Computed values

crystal  symmetry  system  method  remark  result
Ta2Ga  No. 139  -  hybrid DFT (HSE06)  doubtful: it includes the strain energy of another functional's geometry  energy of formation -0.18 eV per atom
TaNb2TiN4  P3m1  -  DFT (r2SCAN)  -  volume 10.6 Å³ per atom
Hf3RuZn2  No. 123  -  DFT (PBEsol)  -  density of states within about 0.2 eV of the Fermi level 0.367 states/eV per atom; shear modulus (Hill average) 64.99 GPa; Young's modulus (Hill average) 170.3 GPa; elastic constant C11 226.6 GPa; elastic constant C12 116.5 GPa; elastic constant C13 121.4 GPa
ZrNi4Cu  No. 216  -  DFT (PBEsol)  -  lowest optical phonon at the zone centre (negative if imaginary) 116.8 cm⁻¹; electrons' mean free path at 300 K 8.199 nm
ordered Mg0.2Cd0.8Te  No. 44  -  DFT (PBEsol)  -  energy of formation -0.47 eV per atom
Ca2Au3Si  No. 25  -  rMS-RPBEl  -  energy of formation -0.67 eV per atom
CdCN2  R-3m  +1% biaxial strain in the (0001) plane, other dimensions held  DFT (PBEsol)  without LO-TO splitting  top optical phonon 2002 cm⁻¹
Ba3MgAg2  No. 123  fixed Ca3MgAg2 cell  HISS  -  calculated band gap 0.00 eV